hydroxylated m-HfO$_{2}$(001) slab with 7.6 bridge-bonded OH per nm² of surface, F atom (bonded to Xe, and to Hf of the surface) of intact adsorbed XeF2, surface coverage 0.95 nm⁻² by HSE06 ΔSCF on r2SCAN+rVV10 geometries (remark: its lab check passed, but had no case like this; at best metastable, as a reacted form is lower; less sure, as electrons probably drifted into a level that the hole pulls down) → F 1s binding energy (referenced to the vacuum level of the adsorbate-free surface, calibrated to one measured line) 690.63 eV